Simulation summary

According to rVV10, monoclinic AsGeSe (C2/m, #12) has a theoretical band gap of 0.0 eV.

At the r2SCAN level, orthorhombic TeTi$_5$ (Cmmm, #65) shows a Debye temperature derived from elastic moduli of 357.5 K.

According to PBEsol, SrRuNiSi2 (I-4m2) has a ρ(300 K) of 20 μΩ cm.

At the RPA@r2SCAN level, A15 PbV$_3$ shows a formation enthalpy of 0.1 eV/atom.